Simulation summary

TASK predicts that N on C's site near the interface of SiO2 on the polar faces of 4H-SiC (3.9 Å into the 4H-SiC from interface 1, the Si face, (0001), of 4H-SiC against SiO2) (remark: one site in one model; shallow levels aren't counted) has a favored charge state with the Fermi energy at the 4H-SiC VBM of 1 e and a lowest-formation-energy charge state at the 4H-SiC conduction band minimum of -1 e.